Simulation summary

bare rutile TiO2(110), Cl atom (bonded to Ti of the surface) of the adsorbed product of the step HfCl4 → HfCl3* + Cl*, coverage 0.87 per nm² by r2SCAN ΔSCF on r2SCAN+rVV10 geometries (remark: its lab check passed, but had no case like this; the product may have lower forms) → Cl 2p3/2 core-level binding energy (CLBE, from the surface's pre-adsorption vacuum level, aligned to one measured peak) 203.92 eV
clean NiSi(010) surface (indexed in Pnma with b as the shortest axis), Cl atom (in Cl4Si2; bonded to Si; one of 2 alike) of reacted Si2Cl6 (split into Cl4Si2 (on Ni and Si) and 2 × Cl (on Si)), coverage = 0.89/nm2 by r2SCAN ΔSCF on r2SCAN+rVV10 geometries (remark: its lab check passed, but had no case like this; the thin slab distorts; the surface is metastable, as it has a lower form; other products may be lower) → EB(Cl 2p3/2) (EF = 0, calibrated to one experimental line) 198.93 eV
bare NiAl(110), Cl atom (bonded to Al and Ni of the surface) of reacted SiMe2Cl2 (split into C2H6ClSi (on Al and Ni) and Cl (on Al and Ni)), coverage 1.08 per nm² by RPBE ΔSCF on r2SCAN+rVV10 geometries (remark: its lab check passed, but had no case like this; other products may be lower) → EB(Cl 2p3/2) (EF = 0, calibrated to one experimental line) 198.57 eV
bare RuAl(110), Cl atom (bonded to Al and 2 Ru of the surface) of reacted SiCl2 (split into ClSi (on Al and Ru) and Cl (on Al and Ru)), coverage 1.00 per nm² by RPBE ΔSCF on r2SCAN+rVV10 geometries (remark: its lab check passed, but had no case like this; other products may be lower) → EB(Cl 2p3/2) (EF = 0, calibrated to one experimental line) 198.88 eV